First-principles data

Task: estimate the r2SCAN result for KSnSb [P63mc].
Answer: directional harmonic mean hole mass ⟨1/mh*⟩⁻¹ 0.294 mₑ

Q: What does CAM-B3LYP give for CdKN3O6 [R3]?
A: The computed lowest direct band-gap energy E_dir is 7.614 eV.

Q: What does TM give for tetradymite Bi2STe2 (remark: doubtful: it includes the strain energy of another functional's geometry)?
A: The formation enthalpy is -0.35 eV atom⁻¹.

Q: What does PBEsol give for Li2BaGeS4 [P-42c]?
A: The cell volume per atom is 23.1 A^3/atom.

Task: estimate the PBEsol result for Ba2Ni3O5 [Cmmm].
Answer: formation enthalpy -1.58 eV atom⁻¹

Task: estimate the MACE-MPA-0 (machine-learned potential) result for TiW5N6 [P3m1].
Answer: bulk modulus K 186 GPa

Task: estimate the HSE06 result for MoLi2Na2O4 [C2/m].
Answer: magnetic moment 0.22 μ_B/atom

Q: What does DD-RSH-CAM give for Ba2ZnF6 [I4/mmm]?
A: The computed electronic band gap is 10.85 eV.

Q: What does vdW-DF-C09 give for MnSr2Br6 [R-3]?
A: The maximum spin magnetic moment on a single atom is 4.606 μ_B.

Task: estimate the MACE-MPA-0 (machine-learned potential) result for Cr5InS8 [C2/m] (remark: without LO-TO splitting).
Answer: top zone-centre optical mode 324 cm⁻¹

Task: estimate the PBEsol result for Co3NiNb2 [R-3m].
Answer: cell volume per atom 12.3 A^3/atom

Task: estimate the r2SCANh result for Pt2SnZrSe8 [P1].
Answer: computed lowest direct band-gap energy E_dir 1.560 eV

Task: estimate the PBEsol result for Nb3TaP4 [P21/m] (pressurized to 3 GPa).
Answer: cell volume per atom 15.7 A^3/atom

Task: estimate the MS2 result for Cs2KVBr6 [Fm-3m].
Answer: computed electronic band gap 0.00 eV

Task: estimate the LDA result for Ti4Ge2SnPb [P2/m].
Answer: cell volume per atom 18.6 A^3/atom

Q: What does LDA give for CuIr [I41/amd]?
A: The cell volume per atom is 12.6 A^3/atom.